| Compound | Case | Theory | Remark | Result |
|---|---|---|---|---|
| a-SiO2 with 4.1 OH/nm² | reaction O-H* + SiMe3Cl → O-SiMe2Cl* + CH4 (first ligand exchange), surface supercell of 1.45 nm² | HSE06-D3(BJ)//r²SCAN+rVV10 | not checked against measurements; one patch of a glass that a learned potential made | adsorption energy before reaction (negative if bound) -0.99 eV; reaction energy (from the separated reactants to the separated products) -1.77 eV; reaction energy (from the separated reactants to the adsorbed products, before desorption) -1.98 eV; desorption energy of the gaseous product 0.21 eV |
| Br-Si(100) surface (2×1, 1 Br on each dimer atom) | etch step (*Si)2(*SiBr)SiBr + H2O(g) → (*Si)2SiBr(OH) + *SiHBr (H2O breaking the Si-Si dimer bond), in-plane cell area of 1.18 nm² | HSE06-D3(BJ)//r²SCAN+rVV10 | not checked against measurements | adsorption energy before reaction (negative if bound) -0.17 eV; reaction energy (from the separated reactants to the product) 0.22 eV |